First-principles data

Ba2InNbO6 [Fm-3m] by derived from HSE06, and from the study of self-trapping (r2SCAN, with the carrier's self-interaction removed), with any spin-orbit correction -> calculated band gap, with any spin-orbit shift, less the depth of the self-trapped hole's level 3.72 eV
ilmenite-type TiZnO3 [R-3, #148] by derived from HSE06, and from the study of self-trapping (r2SCAN, with the carrier's self-interaction removed), with any spin-orbit correction -> calculated band gap, with any spin-orbit shift, less the depth of the self-trapped hole's level 3.84 eV
ZrP2O7 [Pnnm, #58] by derived from HSE06, and from the study of self-trapping (r2SCAN+rVV10, with the carrier's self-interaction removed), with any spin-orbit correction -> calculated band gap, with any spin-orbit shift, less the depth of the self-trapped hole's level 3.70 eV
Zn2TeO5 [C2/c, #15] by derived from HSE06, and from the study of self-trapping (r2SCAN, with the carrier's self-interaction removed), with any spin-orbit correction -> calculated band gap, with any spin-orbit shift, less the depth of the self-trapped hole's level 1.66 eV